{"compound": "B2FeO6Pb", "space_group": "R-3", "method": "r2SCAN+U", "B quadrupolar coupling magnitude [MHz]": 2.66, "highest NQR transition frequency for B [MHz]": 1.33, "oxygen electric field gradient (V_zz) [×10²¹ V/m²]": -7.44, "η_Q(O)": 0.13, "O quadrupolar coupling magnitude [MHz]": 4.61, "highest NQR transition frequency for O [MHz]": 1.38}
{"compound": "HfTi2Al3", "space_group": "Cmmm", "method": "r²SCAN", "Ti quadrupolar coupling magnitude [MHz]": 14.6, "highest NQR transition frequency for Ti [MHz]": 3.12}